Calculations on the ligand transfer Cl* + Hacac → acac* + HCl, which hands acac to a top La atom (originally bonded to 8 Cl) on LaCl3(10-10) (1.96 nm² cell) with r2SCAN+rVV10 yield a length of the newly formed O-La bond in the product of 2.27 angstrom.